## (20-1) Zr₃NiGa₃ surface (C2/m, no. 12), no spin
DFT (r2SCAN) results
surface energy per unit area: 1.46 J/m^2

## (101) D8m V₅Si₃ surface
DFT (r2SCAN) results
surface energy per unit area: 2.75 J/m^2

## (001) SrIBr surface (Pnma, no. 62)
r2SCAN+rVV10 results
surface energy per unit area: 0.19 J/m^2

## TiV2N (C2221), (130) surface
DFT (r2SCAN) results
surface energy per unit area: 2.93 J/m^2

## (120) Mg₃PON₃ surface (Pmn2₁, no. 31)
r2SCAN+rVV10 results
surface energy per unit area: 1.85 J/m^2

## (100) NaB₆ surface (Pm-3m, no. 221)
DFT (r2SCAN) results
surface energy per unit area: 1.51 J/m^2

## (001) Sc₄V₂₃PtGe₂₄ surface (C2, no. 5)
DFT (r2SCAN) results
surface energy per unit area: 1.74 J/m^2

## (10-14) NiSn(BO₃)₂ surface (R-3, no. 148)
r2SCAN+U results
surface energy per unit area: 1.05 J/m^2

## (100) half-Heusler YNiBi surface, no spin
r2SCAN+rVV10 results
surface energy per unit area: 1.40 J/m^2

## AgAsSe2 (R-3m), (21-34) surface
DFT (r2SCAN) results
remark: perhaps lowered by a distortion
surface energy per unit area: 0.20 J/m^2

## (150) La₂Pd₄Al₃ surface (Cmce, no. 64)
DFT-PBEsol results
surface energy per unit area: 1.27 J/m^2

## (110) LiBiMgO₄ surface (Imma, no. 74)
DFT (r2SCAN) results
surface energy per unit area: 0.93 J/m^2

## (10-13) TbAl₂Si₂ surface (P-3m1, no. 164)
DFT (r2SCAN) results
surface energy per unit area: 0.91 J/m^2

## (103) Ba₂Fe₂OS₂F₂ surface (I4/mmm, no. 139)
DFT (r2SCAN) results
surface energy per unit area: 0.59 J/m^2

## (20-21) Hf₂SnN MAX phase surface
DFT (r2SCAN) results
surface energy per unit area: 1.40 J/m^2

## (105) α-ThSi2-type LaSi₂ surface
DFT (r2SCAN) results
surface energy per unit area: 0.75 J/m^2

## (111) Sm₃Au₃Sb₄ surface (I-43d, no. 220)
DFT (r2SCAN) results
surface energy per unit area: 0.99 J/m^2

## pyrite-type ZnSe2 (Pa-3), (100) surface
r2SCAN+rVV10 results
surface energy per unit area: 0.42 J/m^2

## (001) Sr₃Si₂ surface (P4₃2₁2, no. 96)
DFT (r2SCAN) results
surface energy per unit area: 0.75 J/m^2

## (201) Zr₅N₂ surface (C2/c, no. 15)
r2SCAN+rVV10 results
surface energy per unit area: 2.38 J/m^2

## W3Cr (Fm-3m), (311) surface
DFT (r2SCAN) results
surface energy per unit area: 3.63 J/m^2

## Li2AgIn2 (R-3m), (0001) surface
DFT (r2SCAN) results
surface energy per unit area: 0.50 J/m^2

## Zn2GeO4 (Pnma), (210) surface
DFT (r2SCAN) results
surface energy per unit area: 0.76 J/m^2

## (210) Dy₃InN surface (Pm-3m, no. 221)
DFT (r2SCAN) results
surface energy per unit area: 1.52 J/m^2

## (110) V₄GaN₂ surface (Cmcm, no. 63)
DFT (r2SCAN) results
surface energy per unit area: 2.01 J/m^2

## (001) MgCd₄Te₅ surface (I-4m2, no. 119)
DFT (r2SCAN) results
surface energy per unit area: 0.35 J/m^2

## Nb3Se3S (P63/m), (10-10) surface
r2SCAN+rVV10 results
surface energy per unit area: 0.86 J/m^2

## (001) ErSeI surface (Pmmn, no. 59)
r2SCAN+D4 results
surface energy per unit area: 0.07 J/m^2

## ZnXe7I8F56 (C2/m), (100) surface
r2SCAN+rVV10 results
surface energy per unit area: 0.22 J/m^2

## (101) Hf₂Ti₃C₄ surface (C2/m, no. 12)
DFT (r2SCAN) results
surface energy per unit area: 2.11 J/m^2

## K2PbIn2O6 (C2/m), (001) surface
DFT (r2SCAN) results
surface energy per unit area: 0.47 J/m^2

## (001) Sc₅O₇ surface (C2/m, no. 12)
r2SCAN+rVV10 results
surface energy per unit area: 1.36 J/m^2